Calculated properties

[DFT (PBEsol)] InGa4Al2As7 (R3m, No. 160), neutral aluminum-on-arsenic antisite (site 5 of 7), 42-atom cell, from the pure elements: E_f = 2.4 eV
[DFT (r2SCAN)] TaRuCu2Pt2 (Imm2): E_f = -0.1 eV/atom
[DFT (r2SCAN)] As2Se3 (C2/m, No. 12), titanium substituting for arsenic (6-fold site), 8.33% Ti: calculated largest energy gap near the Fermi level = 0.575 eV; vs measured: undoped As2Se3 (amorphous): optical gap = 1.8 eV (approximate)
[GFN1-xTB (tight binding)] Nb5Se4 (I4/m, No. 87), hafnium substituting for niobium (12-fold site), 1 in 15: mean density of states in a window of roughly ±0.4 eV centred on E_F = 1.482 states/eV per atom
[DFT (r2SCAN)] RbPbAs (P6_3mc, No. 186), neutral lead vacancy, 24-atom cell: total spin magnetic moment of the cell = 1.997 μ_B, largest atomic spin magnetic moment = 0.391 μ_B
[optB86b-vdW] Co2GaAl, (110) film, about 8 Å thick, with Hf for the outermost Al: E_vac − E_F = 4.5 eV
[DFT-LDA] ScRu4Sn6 (I-42m, No. 121) (remark: doubtful: it includes the strain energy of another functional's geometry): E_f = -0.2 eV/atom
[DFT (r2SCAN)] MgZn3O4 (I4/mmm), neutral Mg vacancy, 40-atom cell (remark: doubtful): total spin magnetic moment of the cell = 0.410 μ_B, largest atomic spin magnetic moment = 0.044 μ_B
[MS-B86bl] NbW3Si8 (P4/mmm), neutral W vacancy (site 2 of 2), 48-atom cell: mean density of states in a window of roughly ±0.4 eV centred on E_F = 0.226 states/eV per atom
[hybrid DFT (HSE06)] cubic BaFeO3 (Pm-3m, No. 221), manganese substituting for iron, 1 in 7 (remark: doubtful: the cells may differ in a second way, such as a distortion that only some of them made, so their differences needn't come from the stated change): mean density of states in a window of roughly ±0.4 eV centred on E_F = 0.010 states/eV per atom, largest atomic spin magnetic moment = 3.401 μ_B
[hybrid DFT (HSE06)] Sc4SbTeS2 (P2/m, No. 10): E_f = -1.6 eV/atom
[BEEF-vdW] Fe3Ni2 (Pmna, No. 53), (100) surface plane, 8.0 Å film: mean density of states in a window of roughly ±0.2 eV centred on E_F = 1.032 states/eV per atom, spin polarisation of the electronic states near the Fermi level = -69.43 %, largest atomic spin magnetic moment = 2.780 μ_B
[DFT-LDA] Al4Se3S3 (Cm, No. 8): atomic volume = 21 Å³/atom
[BLYP] Y3LuSi4 (Cm, No. 8) (remark: doubtful: it includes the strain energy of another functional's geometry): excess enthalpy over a mechanical mixture of Cmcm YSi and Cmcm LuSi = 4.716 meV per atom
[hybrid DFT (HSE06)] Mn2FePt2Ni7 (Cmmm, No. 65), neutral iron-on-platinum antisite, 24-atom cell, from the pure elements (remark: doubtful: it includes the strain energy of another functional's geometry): E_f = 0.9 eV
[DFT-LDA] VCr (Cmmm, No. 65), (010) surface plane, 4.1 Å film: mean density of states in a window of roughly ±0.2 eV centred on E_F = 1.620 states/eV per atom
[DFT (r2SCAN)] NpOs2Si2 (I4/mmm, No. 139), (100) surface plane, 4.1 Å film (remark: doubtful): mean density of states in a window of roughly ±0.2 eV centred on E_F = 0.707 states/eV per atom, spin polarisation of the electronic states near the Fermi level = 20.51 %, largest atomic spin magnetic moment = 3.499 μ_B
[DFT (PBEsol)] Ni3InAl2 (P4/mmm, No. 123), (101) surface plane, 11.1 Å film: E_vac − E_F = 4.3 eV
[DFT (r2SCAN)] CoGaGe (F-43m, No. 216), (110) surface plane, 9.8 Å film: specific surface energy = 1.3 J/m^2
[DFT (PBEsol)] La2CoRhO6 (R-3, No. 148): lowest zone-centre optic mode frequency (negative when imaginary) = -25.44 1/cm
[AM05] NbW3 (Fm-3m, No. 225): mean density of states in a window of roughly ±0.4 eV centred on E_F = 0.413 states/eV per atom
[EV93] CaAuZn3 (I4mm): mean density of states in a window of roughly ±0.2 eV centred on E_F = 0.456 states/eV per atom
[r2SCAN+D3(BJ)] Zr2TiS2Se4 (P3m1, No. 156), niobium substituting for zirconium (next to 6 Se), 1 in 8: calculated energy gap between occupied and unoccupied states = 0.000 eV
[EAM (force field)] Ti3TaCo8 (P-4m2, No. 115): elastic tensor component C44 = 80.77 GPa, Poisson's ratio (Voigt–Reuss–Hill average) = 0.321